[r²SCAN] hcp-Ru symmetric tilt GB, GB plane (11-29), tilt axis [1-100]: r_void,max (void center to nearest nucleus) = 2.17 Å
[HSE06-D3//r2SCAN+rVV10] tBuCOOH adsorbed on amorphous Al2O3 with 7.2 OH per nm², coverage 0.90 per nm², intact (remark: not checked against measurements; one small patch, and a learned potential made the glass; the surface is metastable, as it has a lower form): adsorption energy (negative if bound) = -1.49 eV
[r²SCAN] F at the Σ3 (112)[1-10] symmetric tilt grain boundary in fcc Ir, most stable interstitial site, one solute atom per 0.72 nm² (remark: this method missed its lab check): E_seg vs. substitutional solute in bulk Ir (E_seg < 0: segregation favored) = -0.27 eV
[r2SCAN on r2SCAN+rVV10 geometries] α-cristobalite SiO2(101) with 4.9 NH2 per nm², surface Si atom (bonded to 3 O and N; 1.5 Å below the surface's top heavy atom; one of 4 alike) (remark: one of several forms of this termination; the surface is metastable, as it has a lower form): Bader charge on Si in the ground state = 3.20 e, q_Bader(Si) with the core hole (hole charge included) = 3.41 e
[RPBE] Co_3/O-TiN(111) (full O layer on the next N sites), most favorable adsorption geometry found, cluster unreacted with the surface (remark: the same calculation in r2SCAN+rVV10 missed its lab check; rests on an intact structure that is metastable against reacting with the surface; an idealized termination): island binding energy per atom with respect to well-separated adatoms (> 0 if bound) = 0.22 eV, adatom detachment energy (one atom, final state an isolated adatom) = 1.02 eV, formation energy per metal atom (reference: bulk metal) = 2.05 eV, energy released per atom on forming the adsorbed cluster from free gas-phase atoms (positive if exothermic) = 2.30 eV
[ωB97M-V/SMD//B3LYP-D4 with 12 explicit outer waters plus a DLPNO-CCSD(T) correction found without them] [Zn(H2O)6]²⁺ + C4H5NO4²⁻ = [Zn(C4H5NO4)(H2O)3] + 3 H2O (aqueous), ligand, in any protonation state: L-aspartate (remark: the same calculation in ωB97M-V/SMD missed its lab check; the method's mean absolute error on like measurements is 2.3 log units): log10 K_assoc at T = 25 °C = 11.3
[scalar-relativistic MP2] pair of neutral As and W atoms in vacuum, most stable electronic state found, E = 0 for the dissociated atoms (remark: not checked against measurements; lacks spin-orbit coupling, which matters here): interatomic potential at 1.8 Å = 0.314 eV, interatomic potential at 2 Å = -2.388 eV, interatomic potential at 2.2 Å = -2.805 eV
[rev-vdW-DF2//r2SCAN+rVV10] initially bare CoSi2(111), ending in a Si-Co-Si trilayer, after adsorbing 0.9 H per nm², reaction H(g) → H(surface), 1.10 nm² cell (remark: not checked against measurements): mean reaction energy between zero coverage and this coverage = -2.91 eV
[r²SCAN] amorphous In-Ga-Zn oxide (In:Ga:Zn = 1:1:4), Zn atom (bonded to 4 O at 1.88 to 1.99 Å), defect-free, quenched sample 4 (remark: such values missed their lab check; a learned potential made the glass): electric quadrupole interaction constant C_Q(⁶⁷Zn) = 14.1 MHz, EFG asymmetry parameter η = 0.52
[rev-vdW-DF2] surface reaction Al(CH3)(ads) + H(ads) → Al(ads) + CH4(ads) on Mo(111): breaking Al-C bond distance at the TS = 3.67 Å, d_TS(C-H), forming bond = 1.57 Å, magnitude of the imaginary frequency at the transition state in the rigid-slab approximation = 838 1/cm, net adsorbate charge at the transition state from Bader analysis = 0.00 e, ZPE(TS) − ZPE(reactant state) = -0.01 eV
[RPBE on rescaled rev-vdW-DF2 geometries] Cu in place of one Ni atom 0.2 Å below the Al/Ni-terminated NiAl(110) surface (remark: the same calculation in rev-vdW-DF2 missed its lab check on pure metals): formation energy of substitutional Cu on the Ni site, referenced to solid Cu and ferromagnetic solid Ni = 0.44 eV, ΔE_seg (this site minus the equivalent site at 4.2 Å depth) = -0.38 eV
[r²SCAN] anatase TiO2 (I41/amd, #141), Mn(Ti) defect, lowest-energy structure taken separately for each charge (remark: the supercell may bias an open shell's anisotropy; not checked against measurements): rate of change of formation energy with (001) in-plane biaxial tensile strain at charge 0 = 14 meV/%, ∂E_form/∂ε for [100] uniaxial loading with free lateral relaxation, tensile strain positive, charge 0 = 6 meV/%